Ca2PtO4(120) surface (Pbam)
functional: DFT (r2SCAN)
γ_surf: 1.6 J/m²

MgGaF5 (C2/c), (10-1) surface
functional: DFT (r2SCAN)
γ_surf: 0.6 J/m²

BiSb3Se6(201) surface (P21/m)
functional: r2SCAN+rVV10
γ_surf: 0.3 J/m²

Hg8In(211) surface (I4/mmm)
functional: r2SCAN+rVV10
γ_surf: 0.5 J/m²

La2Pd4Cu3 (Cmce), (151) surface
functional: DFT (r2SCAN)
γ_surf: 1.2 J/m²

Ca2AuN(150) surface (Cmcm)
functional: DFT (r2SCAN)
remark: perhaps lowered by a distortion
γ_surf: 0.7 J/m²

YPd4As2(111) surface (P42/mnm)
functional: DFT (r2SCAN)
γ_surf: 1.2 J/m²

KTl2MoF6(210) surface (Fm-3m)
functional: r2SCAN+U
remark: perhaps lowered by a distortion
γ_surf: 0.2 J/m²

ordered Mg0.5Hg0.5Te(01-18) surface (R3m)
functional: r2SCAN+rVV10
γ_surf: 0.4 J/m²

HgGeSe(11-1) surface (P21/m)
functional: r2SCAN+rVV10
remark: perhaps lowered by a distortion
γ_surf: 0.4 J/m²

GdPdSi3(11-2) surface (P2/m)
functional: r2SCAN+rVV10
γ_surf: 1.4 J/m²

Sc6InS3(10-3) surface (P21/m)
functional: DFT (r2SCAN)
γ_surf: 1.0 J/m²